Calculated properties

crystal  symmetry  method  calculated Eg [eV]
Ba6P2SBr2  No. 12  HSE06  0.00